First-principles data

- Ti4Ta2Al3C3 [C2/c, monoclinic]: r²SCAN cell volume per atom 13.9 Å³ per atom
- CsPbMn2Cl8 [P-3, trigonal]: r²SCAN+U+rVV10 cell volume per atom 28.8 Å³ per atom
- Ca3ReH7 [P63/mmc]: r²SCAN cell volume per atom 12.9 Å³ per atom
- Cs6Po2O [P-3m1, trigonal]: r²SCAN+rVV10 cell volume per atom 43.0 Å³ per atom
- Rh5Ga2Sb [Pbam]: r²SCAN cell volume per atom 14.7 Å³ per atom
- C12H22N6O10 [P-1, triclinic]: r²SCAN+rVV10 cell volume per atom 8.6 Å³ per atom
- Ti2NbO6 [P-31m, trigonal]: r²SCAN+U cell volume per atom 10.7 Å³ per atom
- Ta7Nb [I4/mmm, tetragonal]: r²SCAN cell volume per atom 18.1 Å³ per atom
- Pd9PtSn2 [P4/mmm, tetragonal]: r²SCAN cell volume per atom 15.7 Å³ per atom
- LiCuIn2Te4 [I-4, tetragonal]: r²SCAN+rVV10 cell volume per atom 31.1 Å³ per atom
- BaAgIn3 [I4mm, tetragonal]: r²SCAN cell volume per atom 28.3 Å³ per atom
- C16H15BrCl3NO2 [P-1]: r²SCAN+rVV10 cell volume per atom 11.0 Å³ per atom